First-principles data

fluorinated (1̄11) facet of m-HfO₂ (θ_F = 18.3 nm⁻²), surface Hf atom (bonded to 3 O and 4 F, and to O of the adsorbate; 2.1 Å below the adsorbate-free surface's top heavy atom) beside intact adsorbed MeOH, areal coverage of 0.76 per square nanometer by HSE06 ΔSCF on r2SCAN+rVV10 geometries (remark: its lab check passed, but had no case like this; the surface is metastable, as it has a lower form; a bond of the surface opens; less sure for a transition metal in a compound) -> Hf 4f7/2 binding energy shift relative to the substrate peak 1.06 eV